| compound | symmetry | case | functional | computed E_g [eV] | experiment |
|---|---|---|---|---|---|
| orthorhombic FH3K2Mg | Immm | - | r²SCAN | 4.12 | - |
| orthorhombic GeY | Pnma | (100)-oriented surface, film 7.9 angstroms in thickness | HSE06 | 0.00 | bulk GeY (Cmcm): band gap = 0 eV (metallic, no gap) |
| hexagonal Co3GaMg2 | P6_3/mmc | (10-10)-oriented surface, film 4.2 angstroms in thickness | r²SCAN | 0.00 | - |
| alpha-As2Te3 | C2/m | - | TPSSh | 0.81 | band gap = 1.0 eV (298 K) |